{"formula": "aluminum nitride (AlN)", "xc": "SCAN", "calculated band gap [eV]": 4.95, "expt.": "band gap 6.2 eV (2H, direct)"}
{"formula": "cuprous chromite (CuCrO2)", "sg": "C2/m", "case": "pressurized to 5 GPa", "xc": "RPBE", "net magnetic moment [μB per atom]": 0.00}
{"formula": "Fe2Mn", "sg": "P-3m1", "xc": "DFT (r2SCAN)", "volume [Å³ per atom]": 10.1}
{"formula": "ZrTiI8", "sg": "C2", "xc": "DFT (LDA)", "volume [Å³ per atom]": 35.2}